formula  symmetry  system  theory  remark  result
Rb2PbZnF6  Fm-3m, cubic  7.5 GPa  DFT (r2SCAN)  -  lowest Γ-point phonon frequency excluding acoustic modes (imaginary reported as negative) -84.08 cm⁻¹; mean electronic dielectric constant ε_∞ 2.625; n_avg (long-wavelength limit, mean over directions) 1.620; double refraction (n_e − n_o) 0.000
MoCuAl4  I4/mmm  -  PET-MAD-S 1.6 (machine-learned potential)  -  lowest Γ-point phonon frequency excluding acoustic modes (imaginary reported as negative) 29.93 cm⁻¹
4H-SnS2  P63mc  +5.4% shear strain between [0001] and [1-100]  DFT (LDA)  -  lowest Γ-point phonon frequency excluding acoustic modes (imaginary reported as negative) 25.30 cm⁻¹
NaBa4CuC2O10  I-42m, tetragonal  6 GPa  DFT-PBEsol  -  lowest Γ-point phonon frequency excluding acoustic modes (imaginary reported as negative) 27.29 cm⁻¹; mean electronic dielectric constant ε_∞ 3.924; n_avg (long-wavelength limit, mean over directions) 1.981; double refraction (n_e − n_o) -0.065
SnHgS2  P3m1, trigonal  uniaxial strain ∥ [11-20]: +1%  DFT (r2SCAN)  doubtful: it relaxed to a cell whose proportions differ from the given one's by over 8%  lowest Γ-point phonon frequency excluding acoustic modes (imaginary reported as negative) 14.25 cm⁻¹
TaRhPb  F-43m  -  DFT (LDA)  -  lowest Γ-point phonon frequency excluding acoustic modes (imaginary reported as negative) 141.2 cm⁻¹
ZrSe2 (zirconium diselenide)  P2_1/m, monoclinic  -  DFT (r2SCAN)  -  lowest Γ-point phonon frequency excluding acoustic modes (imaginary reported as negative) 89.45 cm⁻¹; directionally averaged lattice thermal conductivity κ_L at room temperature 5.320 W/(m·K); average κ_L at room temperature (isotopically pure) 5.432 W/(m·K)
Lu6N3S2O  C2/m, monoclinic  -  hybrid DFT (HSE06)  -  lowest Γ-point phonon frequency excluding acoustic modes (imaginary reported as negative) 86.87 cm⁻¹
Hf2AgIn  P4/mmm  -  HISS  -  lowest Γ-point phonon frequency excluding acoustic modes (imaginary reported as negative) 79.32 cm⁻¹
NaAlSe2O8  C2/m, monoclinic  -  DFT-PBEsol  -  lowest Γ-point phonon frequency excluding acoustic modes (imaginary reported as negative) 76.35 cm⁻¹; mean electronic dielectric constant ε_∞ 2.896; n_avg (long-wavelength limit, mean over directions) 1.702
BaSr4Ca  P4/mmm, tetragonal  -  DFT-PBEsol  -  lowest Γ-point phonon frequency excluding acoustic modes (imaginary reported as negative) 50.61 cm⁻¹
Na3WO3F3  R3, rhombohedral  uniaxial strain ∥ [0001]: -1.2%  DFT (r2SCAN)  -  lowest Γ-point phonon frequency excluding acoustic modes (imaginary reported as negative) 128.5 cm⁻¹; mean electronic dielectric constant ε_∞ 2.399; n_avg (long-wavelength limit, mean over directions) 1.549; double refraction (n_e − n_o) -0.082
Na2RuBr6  Fm-3m, cubic  -  DFT-PBEsol  -  lowest Γ-point phonon frequency excluding acoustic modes (imaginary reported as negative) -57.10 cm⁻¹
Si4GeSn3  Cm, monoclinic  -  SevenNet-l3i5 (machine-learned potential)  -  lowest Γ-point phonon frequency excluding acoustic modes (imaginary reported as negative) 73.01 cm⁻¹
InGa3AlN5  R3m  +1.6% biaxial strain in the (0001) plane, other dimensions held  hybrid DFT (HSE06)  -  lowest Γ-point phonon frequency excluding acoustic modes (imaginary reported as negative) 72.87 cm⁻¹
orthorhombic palladium monosilicide  -  -1% biaxial strain parallel to (001)  DFT (r2SCAN)  -  lowest Γ-point phonon frequency excluding acoustic modes (imaginary reported as negative) 92.54 cm⁻¹